With PET-MAD-S 1.6 (machine-learned potential), we obtain for tetragonal Sc2Ag2Cu2CdIn [P-4m2] a single-crystal elastic constant C44 of 53.28 GPa, a Poisson's ratio (Voigt–Reuss–Hill average) of 0.358, a polycrystalline longitudinal elastic wave velocity vl of 3.907 km s⁻¹, a polycrystalline transverse sound velocity of 1.837 km s⁻¹ and a ΘD (elastic) of 236.4 K.